Calculations on Ba3SrCa4Bi4S2 (Amm2) with PBEsol (remark: doubtful) yield a directionally averaged hole effective mass (harmonic mean) of 0.365 m_0.